{"compound": "bare amorphous HfO2 surface", "system": "reaction Ru(EtCp)2 → Ru(EtCp)* + EtCp* (Ru(EtCp)2 = bis(ethylcyclopentadienyl)ruthenium), 1.19 nm² supercell", "method": "HSE06-D3(BJ)//r2SCAN+rVV10", "remark": "not checked against measurements; one patch of a glass that a learned potential made", "E(adsorbed products) − E(separated reactants), with the surface annealed [eV]": -1.09}